* UFeAs2 in P4/nmm: MS-PBEl electronic density of states near the Fermi level (within about 0.2 eV) 1.235 states/eV per atom, spin polarization ratio near the Fermi energy 38.13 %, maximum local spin moment 0.742 μB
* AgMg2Sr in Cmcm, (001) face, 4.2 Å thick layer: PBEsol electronic density of states near the Fermi level (within about 0.2 eV) 0.706 states/eV per atom
* Ni2PtSn4 in R-3m, (0001) face, 8.9 Å thick layer: HISS electronic density of states near the Fermi level (within about 0.2 eV) 0.418 states/eV per atom
* NbSbZr in I4/mmm, (001) face, 22.3 Å thick layer: PBEsol electronic density of states near the Fermi level (within about 0.2 eV) 0.663 states/eV per atom
* InPtY2, slab cut parallel to the (110) plane, ~10 Å thick, indexed on the ordered crystal's axes: MVS electronic density of states near the Fermi level (within about 0.2 eV) 0.569 states/eV per atom
* La2AgSn2 in P4/mbm: HSE06 electronic density of states near the Fermi level (within about 0.2 eV) 0.500 states/eV per atom
* Nb2Si in I4/mcm, (101) face, 3.9 Å thick layer: TASK electronic density of states near the Fermi level (within about 0.2 eV) 0.735 states/eV per atom
* InMgSc2 in Pmmm: HSE06 electronic density of states near the Fermi level (within about 0.2 eV) 0.480 states/eV per atom, Fermi velocity averaged over the Fermi surface 4.182 10⁵ m/s
* NiRh4 in I4/m, (101) face, 9.4 Å thick layer: r2SCAN+rVV10 electronic density of states near the Fermi level (within about 0.2 eV) 1.554 states/eV per atom
* Rh2SnTi in I4/mmm, (100) face, 8.2 Å thick layer: r2SCAN electronic density of states near the Fermi level (within about 0.2 eV) 0.767 states/eV per atom
* NiCo2Ge2 in P-6m2, (11-20) surface, 5.8 Å film: PBEsol (remark: not the ground state) electronic density of states near the Fermi level (within about 0.2 eV) 0.983 states/eV per atom, spin polarization ratio near the Fermi energy -45.43 %, maximum local spin moment 0.998 μB
* CNb2Se2 in R-3m: rVV10 electronic density of states near the Fermi level (within about 0.2 eV) 0.234 states/eV per atom, isotropic shear modulus μ (Hill approximation) 35.79 GPa, modulus of elasticity (Hill average) 90.94 GPa, elastic constant C11 231.1 GPa, elastic constant C12 49.20 GPa, elastic constant C13 25.28 GPa
* AuCuHfTi in P4mm: MS0 electronic density of states near the Fermi level (within about 0.2 eV) 0.531 states/eV per atom, Fermi velocity averaged over the Fermi surface 4.122 10⁵ m/s
* ordered InAs0.5Sb0.5 in C2/m, (100) face, 13.5 Å thick layer: r2SCAN+SOC electronic density of states near the Fermi level (within about 0.2 eV) 0.472 states/eV per atom
* Nb3S4 in P-3m1, 2D sheet, 2 monolayers: r2SCAN+D3(BJ) electronic density of states near the Fermi level (within about 0.2 eV) 0.275 states/eV per atom
* HfZn8 in I4/mmm: r2SCAN+SOC electronic density of states near the Fermi level (within about 0.2 eV) 0.315 states/eV per atom